Calculated properties

CuAu-ordered CuAlS₂ by GW (G₀W₀@r²SCAN) => theoretical least direct gap 2.98 eV, theoretical band gap with spin-orbit coupling 2.95 eV, theoretical least direct gap with spin-orbit coupling 2.95 eV [observed: CuAlS2 (I-42d): band gap 3.45 eV; CuAlS2 (chalcopyrite, I-42d): band gap 3.5 eV (298 K)]